First-principles data

compound & symmetry & case & method & remark & result \\
\hline
gas-phase reaction GaBr3(SMe2) → GaBr3 + Me2S & - & - & ωB97M-V//PBE0-D3(BJ) & this method missed its lab check & bond dissociation enthalpy at 298 K 104.7 kJ/mol; Gibbs energy of reaction at 298 K and 1 bar 58 kJ/mol; Gibbs energy of reaction at 500 K and 1 bar 24 kJ/mol; Gibbs energy of reaction at 700 K and 1 bar -10 kJ/mol \\
reaction Cu(dmap)2* → Cu(dmap)* + dmap* on Al-terminated θ-CuAl2(001) precovered with 3.8 CH3 per nm² & - & 1.83 nm² cell, dmap: 1-dimethylamino-2-propoxide & r2SCAN+rVV10//rev-vdW-DF2 & the same calculation in rev-vdW-DF2 missed its lab check on clean surfaces' barriers; the surface itself rearranges; the layer rearranges into a higher form than its reference, and a lower one may exist; the saddle has no imaginary mode on a rigid slab; the search may have missed a lower arrangement of the layer & activation barrier from the adsorbed reactant 0.02 eV \\
dissociation of adsorbed SiClF$_{2}$ into SiF$_{2}$* and Cl* on Si-terminated Mo$_{3}$Si(110) & - & - & r2SCAN+rVV10//rev-vdW-DF2 & the same calculation in rev-vdW-DF2 missed its lab check & activation barrier from the adsorbed reactant 0.49 eV \\
amorphous SiO$_{2}$ with a surface OH density of 4.1 nm⁻² & - & band of the antisymmetric deformation of SiH3 bonded to O (2 modes per cell) at the reacting site after the step O-H* + SiH3(NiPr2) → O-SiH3* + HNiPr2, in-plane cell area of 1.5 nm² & r2SCAN+rVV10 & such values missed their lab check in r2SCAN+rVV10; one small patch, and a learned potential made the glass; the product may have lower forms & harmonic wavenumber of the band's lowest mode 952 cm-1; harmonic wavenumber of the band's highest mode 963 cm-1; harmonic wavenumber (as seen by a field normal to the surface) 961 cm-1; harmonic wavenumber (as seen by a field parallel to the surface) 953 cm-1 \\
dissociative (e,2e) reaction of gas-phase CdI yielding Cd⁺ and atomic I & - & - & ωB97M-V//ωB97X-D3(BJ) & not checked against measurements & thermochemical threshold energy at 0 K 9.79 eV \\
In-Zn-O in the amorphous phase (In:Zn at. ratio 1:1) & - & O atom (bonded to 2 In and 2 Zn at 1.97 to 2.30 Å), no defects, quench #4 & HSE06 on r2SCAN geometries & such values missed their lab check; a learned potential made the glass & quadrupole coupling C_Q of ¹⁷O 2.19 MHz \\
monoclinic HfO$_{2}$ & - & hafnium-site vacancy, charge +1, spin 1/2, about C1 symmetry, nucleus: O with 3 Hf at 2.04 to 2.10 Å, 2.82 Å from the atom with the most spin & PBEsol on HSE06 geometries & a lower, rearranged state exists; the state is in doubt; the sign means little, as η is near 1 & quadrupole coupling eQVzz/h of ¹⁷O 0.93 MHz \\
TiN & Fm$\bar{3}$m & pure shear stress on the (001) plane in the [110] direction & PBEsol & - & true shear stress (at 1.4% shear strain) 2.47 GPa; true shear stress (at 3.5% shear strain) 6.12 GPa; true shear stress (at 7% shear strain) 12.0 GPa; true shear stress (at 10.5% shear strain) 17.7 GPa; true shear stress (at 14% shear strain) 23.3 GPa; true shear stress (at 17.5% shear strain) 28.3 GPa \\
the gas-phase reaction Si(CH3)3(N(CH3)2) + SiH3OH → Si(CH3)3(OSiH3) + HN(CH3)2 & - & second reactant: a molecular model of a lone silanol, in its smallest model; surface modeled: silica & PBE0-D3(BJ)//ωB97X-D3(BJ) & not checked against measurements & activation enthalpy at 298 K (from separated reactants, singlet path) 39.7 kJ/mol \\
gas-phase dissociative electron attachment e⁻ + BMeCl2 → BMeCl⁻ + Cl & - & - & CCSD(T)//ωB97X-D3(BJ) & not checked against measurements & thermochemical threshold energy at 0 K 4.48 eV \\
monoclinic P21/c Hf$_{0.5}$Zr$_{0.5}$O$_{2}$ with 6.25% cation-site Sc doping and 1.56% of O sites vacant for charge compensation & - & polar-phase (001) in-plane lattice, ε$_{∥}$ = 0%, this phase in its lowest-energy epitaxial orientation, single quasirandom Hf$_{15}$Zr$_{15}$Sc$_{2}$O$_{63}$ supercell & r2SCAN+rVV10 & - & mean Bader charge of Sc 2.11 e; mean Bader charge of Hf 2.72 e; mean Bader charge of Zr 2.68 e; mean Bader charge of O -1.35 e \\
D019 Al$_{3}$Y & - & structure optimized with r2SCAN & r2SCAN & - & ballistic conductance per area (across the (0001) plane) 0.565 ×10¹⁵ S/m²; ballistic conductance per area (across the (10-10) plane) 0.309 ×10¹⁵ S/m²; ballistic conductance per area (across the (11-20) plane) 0.318 ×10¹⁵ S/m²; ballistic conductance per area (across the (10-11) plane) 0.485 ×10¹⁵ S/m² \\